Compound	System	Method	Remark	Quadrupole coupling C_Q of ¹⁷O [MHz]	Field-gradient asymmetry η
InGaZnO4 in a low-density amorphous state at 4.75 g/cm³	O atom (bonded to 2 Ga and 1 Zn at 1.91 to 2.04 Å), non-defective cell, melt-quench realization 5	DFT-r2SCAN	such values missed their lab check; a learned potential made the glass	3.91	0.72